Task: estimate the PBEsol+SOC result for CdSbSnBr [Pmmn] (remark: doubtful: it includes the strain energy of another functional's geometry).
Answer: ΔH_f -0.25 eV/atom

Task: estimate the PET-OMAD-S (machine-learned potential) result for GaBP2 [#160] (-1% biaxial strain in the (0001) plane) (remark: without LO-TO splitting).
Answer: highest Γ-point phonon frequency 709 cm⁻¹